Cd5 Hg3 Se6 Te2 in R3m by PBEsol -> formation energy -0.38 eV per atom
Y5Cu4Ga in P4/mmm by PBEsol -> volume 20.5 Å³ per atom